Computed values

Crystal  Case  Theory  Remark  Result
Ag adatom on freestanding perfect graphene, biaxially stretched by 2%  -  RPBE on r2SCAN+rVV10 geometries  the same calculation in r2SCAN+rVV10 missed its lab check  depth of the deepest binding site below the free-atom energy (positive if bound) -0.25 eV; saddle-point energy for passing through, measured from the free-atom limit 11.24 eV
reaction Co(tmeda)Cl2* + Al* → Co(tmeda)Cl* + AlCl* on Al/Co-terminated CoAl(110)  tmeda: tetramethylethylenediamine  r2SCAN+rVV10//rev-vdW-DF2  the same calculation in rev-vdW-DF2 missed its lab check; the energy of spin polarization is rev-vdW-DF2's; may be too high, as its change with spin is borrowed; the path may rise further; only an estimate, as no saddle converged; the slab's lower magnetic state isn't used; further bonds break past the saddle  activation barrier from reactants adsorbed at infinite separation 0.70 eV